anticotunnite Mg₂Si, (001) surface, 16.0-Å-thick slab | HISS | calculated band gap 0.00 eV [measured: bulk Mg2Si (Fm-3m): band gap 0.79 eV]
Zr₄Zn₂S (C2/m, No. 12), (100) surface, 8.9-Å-thick slab | HSE06 | calculated band gap 0.00 eV
Mo6SbAs (Pm-3) | HSE06 | calculated band gap 0.00 eV
AgCuIn₂Te₄ (I-42m, No. 121) | HSE06 | calculated band gap 0.70 eV
ScIn₂N₃ (Immm, No. 71) | MN15-L | calculated band gap 1.05 eV
HfAuAg (P4/nmm, No. 129), (100) surface, 10.3-Å-thick slab | HSE06 | calculated band gap 0.00 eV
Li₂SiO₃ (Cmc2₁, No. 36), (110) surface, 4.7-Å-thick slab | HSE06@PBE | calculated band gap 5.45 eV
Ti₃InN (C2/m, No. 12), (100) surface, 8.9-Å-thick slab | HSE06 | calculated band gap 0.00 eV
half-Heusler HfPtPb (F-43m, No. 216), (110) surface, 11.3-Å-thick slab | TASK | calculated band gap 0.00 eV
Ni₃Ge, film with its surfaces parallel to the (100) planes, approximately 9 Å thick, with Ru on the outermost Ni sites | HISS | calculated band gap 0.00 eV
Rb₂TcBr₂I₄ (C2/m, No. 12) | HSE06 | calculated band gap 0.00 eV
Mg6In2Ga (P-62m), (10-10) surface, 6.9 Å film | HSEsol+SOC | calculated band gap 0.00 eV